Computed values

compound	system	method	remark	ΔBE(F 1s) vs. F bonded to Ta at 1.88 Å in TaF$_{5}$(g) [eV]
Si(100)-(2×1):H with H–Si–Si–H dimers	F atom (bonded to Ta; F-Ta 1.87 Å; one of 4 alike) of intact adsorbed TaF5, adsorbed at a surface density of 0.85 × 10¹⁴ per cm²	HSE06 ΔSCF on r2SCAN+rVV10 geometries	not checked against measurements; less sure, as electrons probably drifted into a level that the hole pulls down	-1.97